{"formula": "orthorhombic PdPtYLa", "sg": "#38", "xc": "PET-MAD-S 1.6 (machine-learned potential)", "lowest optical phonon at the zone centre (negative if imaginary) [cm⁻¹]": 64.13}
{"formula": "ZnIn2SnN4", "sg": "I-4", "xc": "PET-OMAD-S+D3(BJ) (machine-learned potential)", "lowest optical phonon at the zone centre (negative if imaginary) [cm⁻¹]": 119.5, "mean lattice thermal conductivity at 300 K [W/(m K)]": 44.55, "lattice thermal conductivity across the c axis at 300 K [W/(m K)]": 45.79, "lattice thermal conductivity along the c axis at 300 K [W/(m K)]": 42.07, "mean lattice thermal conductivity at 300 K with a single isotope of each element [W/(m K)]": 47.44}